Calculated properties

formula	case	method	distance between the film's outermost nuclei other than H [Å]	shortest distance between two atoms other than H [Å]
2H-SiGe	(11-20)-oriented surface, 5.9 Å thick hydrogen-passivated film	DFT (PBE)	3.875	2.404